First-principles data

| Compound | Space group | System | Functional | Remark | Result |
|---|---|---|---|---|---|
| InGa3AsSb3 | #38 | - | HSE06 | - | computed bandgap energy 0.53 eV |
| Co4Pt5Ni | P4/mmm | - | GGA-PBEsol | - | average volume per atom 12.9 Å^3/atom |
| Pd6CuBi | #123 | antimony dopant on a bismuth site (SbBi), 1 in every 4 substituted | r2SCAN+SOC | - | density of states within about 0.4 eV of the Fermi energy 0.846 states/eV per atom |
| Nb2Co3Al | #194 | (10-10)-oriented surface, slab thickness = 4.2 Å | HSE06 | doubtful: it includes the strain energy of another functional's geometry | γ_surf 2.82 J m⁻² |
| Mg2Ga2S5 | #164 | neutral sulfur-on-gallium antisite (SGa), 36-atom supercell, referenced to the pure elements | r2SCAN+rVV10 | doubtful: it includes the strain energy of another functional's geometry | defect formation enthalpy ΔH_f 3.91 eV |
| CdSnGe2O6 | C2/c | (001) surface, 10.5 Å film | r²SCAN | - | IP 5.83 eV |
| Ba2La2Zr3TiN10 | #107 | - | r²SCAN | - | density 5.917 g/cm3; average distance from each atom to its closest neighbor 2.210 Å; cell parameter a 5.819 Å; cell parameter along the c axis 16.81 Å; mean Ti–neighbor distance (5 nearest neighbors) 2.019 Å; mean Zr–neighbor distance (5 nearest neighbors) 2.137 Å |
| LaRhGa | P63/mmc | neutral La vacancy, 24-atom cell, from the pure elements | AM05 | doubtful: it includes the strain energy of another functional's geometry | defect formation enthalpy ΔH_f 3.90 eV |
| SrAs2S4 | #1 | - | r²SCAN | - | cell parameter a 5.664 Å; b lattice parameter 5.955 Å; cell parameter along the c axis 5.956 Å |
| SrCuTeO6 | #149 | neutral hydrogen interstitial defect (H(i)), 27-atom host supercell | PBEsol+DMFT | - | largest local d moment surviving at long times in the paramagnet 0.928 μB; maximum instantaneous local moment of a d shell 1.154 μB |
| GdRu2B2 | #70 | (010)-oriented surface, slab thickness = 8.9 Å | LDA+U | - | electron work function 4.41 eV |
| IrCo5Al6 | #65 | - | vdW-DF-cx | - | density of states within about 0.4 eV of the Fermi energy 0.454 states/eV per atom |
| CoPt2 | #63 | - | optPBE-vdW | doubtful: it includes the strain energy of another functional's geometry | E_f -0.04 eV/atom |
| NbAu2 | #65 | - | HSE12s | - | density of states within about 0.4 eV of the Fermi energy 0.258 states/eV per atom |
| CoNi5Cu4 | #123 | (110)-oriented surface, slab thickness = 3.5 Å | GGA-PBEsol | - | γ_surf 2.35 J m⁻² |
| Au2CuSn3 | #182 | (11-20)-oriented surface, slab thickness = 3.7 Å | HSE06 | doubtful: it includes the strain energy of another functional's geometry | γ_surf 0.54 J m⁻² |
| NiAl4 | #139 | (110)-oriented surface, slab thickness = 7.8 Å | HISS | - | electron work function 4.60 eV |
| In4Ga2As5Sb | #3 | neutral vacancy on the gallium sublattice (VGa), 24-atom supercell, referenced to the pure elements | WC | doubtful: it includes the strain energy of another functional's geometry | defect formation enthalpy ΔH_f 2.92 eV |
| WPd3Cu2 | #123 | (110)-oriented surface, slab thickness = 3.9 Å | r2SCAN+SOC | - | density of states within about 0.2 eV of the Fermi energy 0.654 states/eV per atom |
| Sc2TaB2 | #15 | - | vdW-DF-cx | - | density of states within about 0.4 eV of the Fermi energy 0.773 states/eV per atom |
| UBiTe | P4/nmm | (100) surface, 10.9 Å film | GGA-PBEsol | - | average distance from each atom to its closest neighbor 3.082 Å; film thickness (nucleus to nucleus) 9.211 Å; smallest interatomic separation 2.991 Å |
| BaSbAsP | C2 | - | HSE06 | doubtful: it includes the strain energy of another functional's geometry | E_f -0.69 eV/atom |
| Co8Cu | #139 | - | r²SCAN | - | net magnetic moment μ 1.62 Bohr magnetons per atom |
| HfZrMoRh | F-43m | neutral Zr vacancy, 32-atom cell, from the pure elements | HSE06 | doubtful: it includes the strain energy of another functional's geometry | defect formation enthalpy ΔH_f 5.47 eV |